DFT results

Task: estimate the transition-state theory on optB88-vdW//r²SCAN+rVV10 result for the reaction O-H* + Ru(EtCp)(dmpd) → O-Ru(dmpd)* + EtCpH (Ru(EtCp)(dmpd) = (2,4-dimethylpentadienyl)(ethylcyclopentadienyl)ruthenium) on amorphous SiO2 with 4.1 OH per nm² (1.45 nm² cell, gas at 10 Pa) (remark: r2SCAN+rVV10 missed its lab check on sticking probabilities; an approximate top, which may be no true saddle; one patch of a glass that a learned potential made; the saddle may be that of another motion; the slab has a lower form; with estimated vibrations).
Answer: log10 of the net turnover frequency in s⁻¹ at 150 °C, neglecting competing reactions -8.6, log10 of the net turnover frequency in s⁻¹ at 250 °C, neglecting competing reactions -5.3, log10 of the net turnover frequency in s⁻¹ at 350 °C, neglecting competing reactions -3.8 and log10 of the net turnover frequency in s⁻¹ at 450 °C, neglecting competing reactions -2.8

Task: estimate the transition-state theory on rev-vdW-DF2//r²SCAN+rVV10 result for the reaction Hf(OiPr)4 → C12H27HfO4* + H* (by C-H scission; Hf(OiPr)4 = tetraisopropoxohafnium) at a full inhibitor layer of butanethiol (bound by BuSH → C4H9S* + ½ H2; 5.7 per nm²) on bare Ru(0001) (1.57 nm² cell, gas at 10 Pa) (remark: not checked against measurements; from a constrained structure, not a true saddle; the final products' energy is unknown; the inhibitors move aside, over an unknown barrier; with estimated vibrations).
Answer: log10 of the net turnover frequency in s⁻¹ at 150 °C, neglecting competing reactions -42.7, log10 of the net turnover frequency in s⁻¹ at 250 °C, neglecting competing reactions -35.5 and log10 of the net turnover frequency in s⁻¹ at 350 °C, neglecting competing reactions -30.5